Crystal & Space group & System & Theory & Remark & Result \\
\hline
rhombohedral Fe3 W1 Zr2 & R-3m, no. 166 & - & r²SCAN & - & net moment 0.89 μB/atom \\
trigonal Au2 Ce2 Ge1 Si1 & P3m1, no. 156 & 1/1 superlattice & r²SCAN & - & net moment 0.32 μB/atom \\
tetragonal Co1 Fe1 Ga2 Ir2 Mn2 & P-4m2, no. 115 & - & r2SCAN+rVV10 & - & net moment 1.40 μB/atom \\
triclinic Bi2 Nb1 O8 Ta1 & P-1, no. 2 & 2/2 superlattice & DD-r2SCANH & - & theoretical band gap 3.78 eV \\
rhombohedral Pb2 S1 Se1 Sn2 Te2 & R3m, no. 160 & 2/2 superlattice & MVS & - & theoretical band gap 0.50 eV \\
monoclinic S2 Se2 Sn1 Zr1 & C2, no. 5 & 1/1 superlattice & PBEsol & - & hole mass (harmonic mean over directions) 0.822 m_e; shear modulus (Hill average) 5.88 GPa; Young's modulus (Hill average) 15.12 GPa; highest zone-centre vibration of the computed cell 356.5 cm⁻¹; Poisson's ratio (Hill average) 0.285; longitudinal speed of sound in a polycrystal 2.189 km/s \\
orthorhombic Co1 Ir2 Ta1 & Ama2, no. 40 & - & PBEsol & - & energy of formation -0.52 eV/atom \\
orthorhombic Co4 Ni1 Pd1 Zr4 & Pmmm, no. 47 & 1/1 superlattice & r²SCAN & - & mean distance from Pd to its 4 nearest neighbours 2.527 Å \\
MgCo2Zn3Sn2 & P3m1 & - & r²SCAN & - & density 7.435 g/cm³; mean distance to the nearest neighbour 2.522 Å; lattice constant a 4.271 Å; lattice constant c 8.140 Å; mean distance from Sn to its 3 nearest neighbours 2.468 Å \\
Al1 Ga1 S1 Se1 & - & two-dimensional (2D) nanosheet, bilayer, 0° twist, Se atop S & PBEsol+D3(BJ) & doubtful & electron affinity 3.65 eV \\
trigonal Cu1 Mn1 Na1 Se1 Te1 & P3m1, no. 156 & 3/3 superlattice & HSE06 & - & volume 23.8 Å³/atom \\
tetragonal KNaNb₂O₆ (potassium sodium niobate) & P4mm, no. 99 & 1/1 superlattice & PBEsol & - & median energy of the optical transitions 5.310 eV \\
tetragonal Fe6 Ge1 Si1 & P-4m2, no. 115 & 2/2 superlattice & HSE06 & - & net moment 2.09 μB/atom \\
cubic Ni4 Sn1 U1 & F-43m, no. 216 & - & PBEsol & - & reflectance at 589 nm 58.48 %; refractive index at 589 nm 4.184; extinction coefficient at 589 nm 3.665; refractive index at 193 nm 1.218; extinction coefficient at 193 nm 2.299 \\
trigonal In4 Sb1 & P-3m1, no. 164 & - & MACE-MPA-0 (machine-learned potential) & - & energy of formation 0.04 eV/atom \\
MgZnPN3 & Cm & 1 + 1 superlattice & r²SCAN & - & mean electron mass 0.35 m_e \\